Calculated properties

When a near-interface O_i at the GaN(0001)/HfO₂ interface (at 3.5 Å from interface 1 into amorphous HfO₂ (GaN (0001), Ga face, against HfO₂), q = 0: bonded to 3 Hf + 1 O, q = -2: bonded to 4 Hf) is calculated with TASK (remark: one site in one model; a metastable level in HSE06; includes a wider rearrangement of the stack; not converged with the cell's size; the same calculation in HSE06 missed its lab check), the 0/-1 trap level above the GaN valence band edge is 0.48 eV and the -1/-2 trap level above the GaN valence band edge is 0.06 eV.